LuZrCoNiAl (Pmm2) by MACE-MPA-0 (machine-learned potential) → bulk modulus 113 GPa
LaAc (P4/mmm) by MACE-MPA-0 (machine-learned potential) → bulk modulus 23 GPa
ordered SnTe1.5S0.5 (Fmm2) by r2SCAN+D3(BJ) → bulk modulus 24 GPa
Sr2GeNAs (P21/m) by DFT-PBEsol → bulk modulus 52 GPa
NaBeP (P4/nmm) by PET-OMat-S (machine-learned potential) → bulk modulus 49 GPa
Sb2S2Te (R3m) by rVV10 → bulk modulus 40 GPa
CoNi3 (R-3m) by EAM (force field) → bulk modulus 179 GPa
ordered In0.6Ga0.4Sb (I-4m2) by DFT-PBEsol → bulk modulus 46 GPa
LaScO3 (R3c) by DFT-PBEsol → bulk modulus 139 GPa
Co6Ni3Cu (Amm2) by EAM (force field) → bulk modulus 174 GPa
SrZnSn2 (P21/m) by DFT-PBEsol → bulk modulus 47 GPa
Sr4Zn3HgO8 (R-3m) by MACE-MPA-0+D3(BJ) (machine-learned potential) → bulk modulus 63 GPa
HfPd4Al3 (R-3m) by DFT-PBEsol → bulk modulus 169 GPa
Y3Ir2In4 (P-6) by DFT-PBEsol → bulk modulus 96 GPa
Mg2ZrRh (P4mm) by DFT-PBEsol → bulk modulus 68 GPa
SnGe2SiC2 (P1) by MACE-MPA-0 (machine-learned potential) (remark: doubtful: it relaxed to a cell whose proportions differ from the given one's by over 8%) → bulk modulus 75 GPa
LaPd2Ga (P63/mmc) by DFT-PBEsol → bulk modulus 97 GPa
Mo4Pd3Pt5 (C2) by EAM (force field) → bulk modulus 190 GPa
LaMoO4 (C2/c) by DFT-PBEsol → bulk modulus 140 GPa
Mg4ZnCdO6 (Pm) by SevenNet-l3i5+D3(BJ) (machine-learned potential) → bulk modulus 159 GPa
Cd8MgSnS2Te4Se4 (P2/m) by PET-OMat-S (machine-learned potential) → bulk modulus 45 GPa
ordered BeSiAs0.5P1.5 (Pm) by DFT-PBEsol → bulk modulus 91 GPa
Pb4SSe3 (Pmm2) by rVV10 → bulk modulus 46 GPa
AgZnPO4 (I-4) by SevenNet-l3i5 (machine-learned potential) → bulk modulus 71 GPa